First-principles data

An ordered monolayer of the phosphonic acid C12H27O3P (R-PO(OH)2 → RPO3* + H2, R = dodecyl) on adsorbate-free Al(111) surface (3.63 molecules per nm², 1 per cell) was studied in optB88-vdW on rev-vdW-DF2 geometries (remark: not checked against measurements; noisy by about 0.05 eV), where its work function of the bare surface equals 4.23 eV.